Computed values

gaseous RuMeF3⁻, quartet, anion of: trifluoro(methyl)ruthenium by ωB97X-D3(BJ) => internuclear separation R(Ru–C) 2.069 Å, shortest center-to-ligand Ru-F distance 1.905 Å, maximum Ru–F distance (central atom to ligand) 1.971 Å, minimum bond angle θ(C–Ru–F) 89 °, ∠(C–Ru–F)_max 165 °, smallest F–Ru–F bond angle 92 °
transition state of the gas-phase reaction Ru(EtCp)(dmpd) + Si(OH)4 → Ru(OSi(OH)3)(dmpd) + EtCpH, singlet path; second reactant: a molecular model of a silanol, in a model with no Si-H; surface modeled: silica; EtCpH: 1-ethylcyclopentadiene, dmpd: 2,4-dimethylpentadienyl by ωB97X-D3(BJ) => length of the breaking Ru–C bond 2.27 Å, Ru–C Mayer BO (bond being broken) 1.16, length of the breaking H–O bond 1.25 Å, H–O Mayer BO (bond being broken) 0.35, length of the developing ruthenium–oxygen bond 2.06 Å, BO_Mayer(Ru–O) of the forming bond 0.34
transition state of the gas-phase protolysis Ru(C2H5)Cp(CO)2 + HCl → Ru(C2H5)Cl(CO)2 + CpH, on the singlet potential energy surface by ωB97X-V => length of the breaking Ru–C bond 2.32 Å, Ru–C Mayer BO (bond being broken) 1.04, length of the breaking H–Cl bond 1.33 Å, H–Cl Mayer BO (bond being broken) 0.82, length of the developing ruthenium–chlorine bond 2.83 Å, BO_Mayer(Ru–Cl) of the forming bond 0.26
gaseous Ru(C4H6)⁻, doublet, anion of: (butadiene)ruthenium by ωB97X-D3(BJ) => distance from central Ru to ligand C 2.061 Å
product complex of the gas-phase protolysis Ru(EtCp)2 + CH3OH → Ru(CH3O)(EtCp) + EtCpH, singlet; EtCpH: 1-ethylcyclopentadiene by ωB97X-D3(BJ) => Ru–C distance (bond broken in the reaction) 2.10 Å, Mayer bond index of the Ru-C bond that the reaction cleaves 2.42, H–O distance (bond broken in the reaction) 2.24 Å, Mayer bond index of the H-O bond that the reaction cleaves 0.00, Ru-O bond distance (bond that forms during the reaction) 2.05 Å, Mayer bond order (MBO) of the Ru–O bond created during the reaction 0.64
the reactant complex of the gas-phase protolysis Ru(EtCp)(dmpd) + HCl → Ru(EtCp)Cl + Hdmpd, singlet; Hdmpd: 2,4-dimethyl-1,3-pentadiene, dmpd: 2,4-dimethylpentadienyl by ωB97X-D3(BJ) => Ru–C distance (bond broken in the reaction) 2.14 Å, Mayer bond index of the Ru-C bond that the reaction cleaves 2.94, H–Cl distance (bond broken in the reaction) 1.31 Å, Mayer bond index of the H-Cl bond that the reaction cleaves 0.86, Ru-Cl bond distance (bond that forms during the reaction) 3.80 Å, Mayer bond order (MBO) of the Ru–Cl bond created during the reaction 0.05
the reactant complex of the gas-phase ligand exchange Ru(EtCp)(dmpd) + AlH3 → RuH(dmpd) + AlH2(EtCp), singlet; dmpd: 2,4-dimethylpentadienyl by ωB97X-D3(BJ) => Ru–C distance (bond broken in the reaction) 2.18 Å, Mayer bond index of the Ru-C bond that the reaction cleaves 2.35, Al–H distance (bond broken in the reaction) 1.61 Å, Mayer bond index of the Al-H bond that the reaction cleaves 0.92, Ru-H bond distance (bond that forms during the reaction) 3.44 Å, Mayer bond order (MBO) of the Ru–H bond created during the reaction 0.04
gaseous Ru(CO)(N2), name: carbonyl(dinitrogen)ruthenium by ωB97X-D3(BJ) => internuclear separation R(Ru–C) 1.879 Å, distance from central Ru to ligand N 2.048 Å, ∠C–Ru–N 180 °
the product complex of the gas-phase reaction Ru(C2H5)Cp(CO)2 + SiH(NH2)3 → RuH(C2H5)(CO)2 + Si(NH2)3(cyclo[CHCHCHCHCH]), singlet; second reactant: a molecular model of a hydride on nitride; surface modeled: silicon nitride by ωB97X-D3(BJ) => Ru–C distance (bond broken in the reaction) 3.83 Å, Mayer bond index of the Ru-C bond that the reaction cleaves 0.00, Si–H distance (bond broken in the reaction) 2.97 Å, Mayer bond index of the Si-H bond that the reaction cleaves 0.03, Ru-H bond distance (bond that forms during the reaction) 1.59 Å, Mayer bond order (MBO) of the Ru–H bond created during the reaction 0.79
an intermediate of the gas-phase ligand exchange Ru(C2H5)Cp(CO)2 + Al(CH3)3 → Ru(CH3)Cp(CO)2 + Al(C2H5)(CH3)2, singlet, with both the old and the new bonds by ωB97X-D3(BJ) => Ru–C distance (bond broken in the reaction) 2.18 Å, Mayer bond index of the Ru-C bond that the reaction cleaves 0.76, Al–C distance (bond broken in the reaction) 2.08 Å, Mayer bond index of the Al-C bond that the reaction cleaves 0.60, Ru-C bond distance (bond that forms during the reaction) 2.31 Å, Mayer bond order (MBO) of the Ru–C bond created during the reaction 0.52
transition state of the gas-phase silylation Ru(EtCp)2 + SiH4 → Ru(EtCp)(SiH3) + EtCpH, singlet path, step 1 of 2; EtCpH: 1-ethylcyclopentadiene by ωB97X-D3(BJ) => Ru–C distance (bond broken in the reaction) 2.15 Å, Mayer bond index of the Ru-C bond that the reaction cleaves 1.69, H–Si distance (bond broken in the reaction) 1.52 Å, Mayer bond index of the H-Si bond that the reaction cleaves 0.75, Ru-Si bond distance (bond that forms during the reaction) 2.90 Å, Mayer bond order (MBO) of the Ru–Si bond created during the reaction 0.26
transition state of the gas-phase protolysis Ru(EtCp)2 + HI → Ru(EtCp)I + EtCpH, singlet path; EtCpH: 1-ethylcyclopentadiene by ωB97X-D3(BJ) => length of the breaking Ru–C bond 2.16 Å, Ru–C Mayer BO (bond being broken) 2.04, length of the breaking H–I bond 2.53 Å, H–I Mayer BO (bond being broken) 0.13, length of the developing ruthenium–iodine bond 3.70 Å, BO_Mayer(Ru–I) of the forming bond 0.19